When Ba1 I6 Rb1 Sr1 Tl1 (space group R3) is calculated with r2SCAN+SOC, the alloy formation enthalpy from the R3 parent compounds RbBa$_{2}$TlI$_{6}$ and RbSr$_{2}$TlI$_{6}$ is 1.505 meV atom⁻¹.